DFT results

revTPSS predicts that WSO₆ (space group P4mm) (remark: doubtful) has a harmonic mean of the directional hole effective masses of 1.447 mₑ. LAK predicts that ZrHfO₄ (space group P2₁2₁2) has a harmonic mean of the directional hole effective masses of 2.655 mₑ. PBE+D3(BJ) gives Al₂MgS₂Se₂ (space group R-3m) (-1.6% equibiaxial strain in (0001)) a harmonic mean of the directional hole effective masses of 0.917 mₑ, a strain energy of 4.656 meV/atom and a ⟨σ_∥⟩ (tension positive) of -2.119 GPa. GGA-PBEsol gives Zn₄SnS₅ (space group I-4m2) (remark: doubtful) a harmonic mean of the directional hole effective masses of 1.542 mₑ. GLLB-SC predicts that 3C-SiC (-1.2% strain applied along the [001] axis) has a harmonic mean of the directional hole effective masses of 0.568 mₑ. In experiments on unstrained SiC (3C, F-43m), the hole mass is 0.45 m_e. r²SCAN predicts that K2InBO4 (space group F-43m) (remark: doubtful) has a harmonic mean of the directional hole effective masses of 3.557 mₑ. GGA-PBEsol predicts that Cs2Se3 (space group Cmc21) has a harmonic mean of the directional hole effective masses of 1.590 mₑ, a G_VRH of 7.18 GPa, a Hill-averaged Young's modulus of 18.04 GPa, a Poisson's ratio (Voigt–Reuss–Hill average) of 0.256 and a v_L (polycrystal) of 2.173 km s⁻¹. GGA-PBEsol predicts that LiAlS2 (space group R3m) (on the lattice of LiAlSe2) (remark: doubtful) has a harmonic mean of the directional hole effective masses of 1.017 mₑ. DFT-LDA gives In₂Sc₃N₅ (space group I4/mmm) a harmonic mean of the directional hole effective masses of 0.541 mₑ. DFT-LDA gives AlScO₃ (space group R3c) a harmonic mean of the directional hole effective masses of 1.096 mₑ. GGA-PBEsol gives AlGa₅As₆ (space group Cm) a harmonic mean of the directional hole effective masses of 0.110 mₑ. r²SCAN gives α-HGaO₂ (+1.5% strain applied along the [010] axis) a harmonic mean of the directional hole effective masses of 2.664 mₑ. PBE+D3(BJ) predicts that Mo₂W₂S₇Se (space group P3m1) (-1.5% equibiaxial strain in (0001)) has a harmonic mean of the directional hole effective masses of 0.933 mₑ, a strain energy of 7.683 meV/atom and a ⟨σ_∥⟩ (tension positive) of -4.556 GPa. GGA-PBE gives Pb2TiSnO6 (space group Pmm2) a harmonic mean of the directional hole effective masses of 0.554 mₑ. GGA-PBEsol gives thortveitite-type Sc₂Si₂O₇ (remark: doubtful) a harmonic mean of the directional hole effective masses of 3.106 mₑ. r²SCAN+D3(BJ)-ATM predicts that HgSrPI (space group Pmm2) (remark: doubtful) has a harmonic mean of the directional hole effective masses of 0.688 mₑ.